Calculated properties

formula	method	remark	adsorption energy at the step foot, relative to the free atom (negative = bound) [eV]
a single Rh adatom at a close-packed step of Nb(110)	RPBE	the same calculation in r2SCAN+rVV10 missed its lab check on metal adatoms; the slab's magnetism may be an artefact	-6.056
single W atom adsorbed at an A-type, square-microfaceted step of Ir(111)	PBEsol	the same calculation in r2SCAN+rVV10 missed its lab check on metal adatoms	-9.181